DFT results

1. zinc-blende GaAs in F-43m, interstitial Ti, charge +2, spin 1, about C3v symmetry, nucleus: As with 4 Ga at 2.49 to 2.56 Å and 1 Ti at 2.80 Å, 2.8 Å from the atom with the most spin, mean of 3 alike: PBEsol on HSE06 geometries (remark: the isotropic part lacks core polarization; in a test radical the isotropic part was over 25% off the all-electron value) Fermi contact hyperfine constant of ⁷⁵As -6.86 MHz, b(⁷⁵As) (anisotropic hf term, A∥ = a + 2b) 3.78 MHz